Computed values

DFT-PBE run on CrSi (space group Pm-3m) finished: DOS near EF (about ±0.2 eV) = 1.103 states/eV per atom, average band velocity magnitude at EF = 3.217 10⁵ m/s, spin polarisation in the vicinity of the Fermi level = -20.27 %, highest spin moment of any atom = 1.182 μB, relative energy vs. the P213 polymorph = 243.1 meV per atom